Simulation summary

## TaGa₂ [P4/mmm]
r²SCAN results
near-Fermi-level density of states (DOS, window half-width ≈ 0.4 eV): 0.445 states/eV per atom
intraband plasma frequency ωp (isotropic average): 4.769 eV
basal-plane Drude plasma energy ħω_p: 3.584 eV
bare c-axis plasma frequency ωp,c: 6.523 eV
bulk resistivity × MFP, directional mean: 14.54 10⁻¹⁶ Ω m²
in-plane ρ0 × λ (⊥ c): 22.67 10⁻¹⁶ Ω m²